| Crystal | Space group | Case | Theory | Remark | Lattice thermal conductivity at 200 K [W/(m K)] | Lattice thermal conductivity at 400 K [W/(m K)] | Lattice thermal conductivity at 600 K [W/(m K)] |
|---|---|---|---|---|---|---|---|
| cubic diamond (C) | - | Ga_C, 1E20 defects/cc, defect charge -1, free-carrier scattering off | HSE06 (partly with r2SCAN force constants) + T-matrix and Boltzmann transport | the same calculation in r2SCAN missed its lab check on dopants that give free carriers | 1030 | 547 | 473 |
| 3C-SiC | F4̄3m | Pd_Si, 1E20 defects/cc, defect charge +2, free-carrier scattering off | r2SCAN + T-matrix and Boltzmann transport | this method missed its lab check on dopants that give free carriers; the defect's scattering is probably a little low; may not be converged in the phonon mesh | 273 | 167 | 121 |
| cubic MgO | Fm3̄m | N_O, 1E20 defects/cc, defect charge -1, free-carrier scattering off | HSE06 (partly with r2SCAN force constants) + T-matrix and Boltzmann transport | the same calculation in r2SCAN missed its lab check on dopants that give free carriers; the defect's scattering is probably a little low | 83.9 | 37.7 | 23.6 |
| wurtzite AlN | P6₃mc | P_Al, q = +2, defect density 1×10²⁰ cm⁻³, without phonon-carrier scattering, orientational average | r2SCAN + T-matrix and Boltzmann transport | this method missed its lab check on dopants that give free carriers; the defect's scattering is probably a little low | 481 | 180 | 113 |